At the r2SCAN+rVV10 level, the reaction Al(acac)* + 2 F* → Al vacancy + AlF2(acac)(g) at a top Al atom (originally bonded to 2 O and 2 F) on a-Al₂O₃ surface, F surface density 7.2 nm⁻² (1.11 nm² cell) (remark: not checked against measurements; one patch of a glass that a learned potential made; the surface is metastable, as it has a lower form) shows a ΔE_des of the etch product of 2.84 eV.
According to RPBE//r2SCAN+rVV10, the reaction Al(C2H5)* + 2 F* → AlF2(C2H5)(g) at the added Al atom (originally bonded to 5 F) on α-AlF₃(011̄2) with one extra AlF₃ formula unit (1.92 nm² cell) (remark: not checked against measurements) has a ΔE_des of the etch product of 1.72 eV.
At the r2SCAN+rVV10 level, the reaction Hf(HCOO)* + 3 F* → Hf vacancy + HfF3(HCOO)(g) at a top Hf atom (originally bonded to already come out onto the surface, 6.3 Å from its site, and has 6 F) on m-HfO₂(1̄11) fluorinated to 18.3 F per nm² (in a rebuilt form of the surface, 1.31 nm² cell) (remark: not checked against measurements; the surface has many rebuilt forms, and lower ones may exist; the surface is metastable, as it has a lower form) shows a ΔE_des of the etch product of 3.11 eV.
At the ωB97M-V//r2SCAN+rVV10 level, the reaction Zr(acac)3* + F* → Zr vacancy + ZrF(acac)3(g) at a top Zr atom (originally bonded to 6 F) on ZrF₄ (β polymorph), (1̄11) surface (1.80 nm² cell) (remark: not checked against measurements) shows a ΔE_des of the etch product of 2.91 eV.